Crystal & Space group & Method & E$_{form}$ [eV atom⁻¹] & experimental value \\
\hline
orthorhombic tin selenide & Pnma, #62 & r2SCAN+rVV10 & -0.47 & formation enthalpy = -21.7 kcal/mol (298 K, hot-zone calorimetry) \\
zircon-type ScAsO4 & I41/amd & r2SCAN+rVV10 & -2.53 & - \\
hexagonal antiperovskite Ba$_{3}$SbN & - & r2SCAN+rVV10 & -1.13 & - \\
VSiB & Pnma, #62 & r2SCAN & -0.35 & - \\
Ca6Ni2As & P-3m1 & r2SCAN & -0.34 & - \\
Ca$_{3}$NiN & Pm-3m, #221 & r2SCAN & -0.36 & - \\
LaGaGe$_{7}$ & Amm2, #38 & r2SCAN & -0.17 & - \\
KNO2 & Imm2 & r2SCAN & -0.98 & KNO2 (phase not stated): formation enthalpy = -88.5 kcal/mol (298 K) \\
SrZrN$_{2}$ & R-3m, #166 & r2SCAN+rVV10 & -1.64 & - \\
LiZnSb (lithium zinc antimonide) & F-43m, #216 & r2SCAN+rVV10 & -0.44 & - \\
ZrV2H3 & C2 & r2SCAN & -0.36 & - \\
U4PdGa12 & Im-3m & r2SCAN & -0.48 & - \\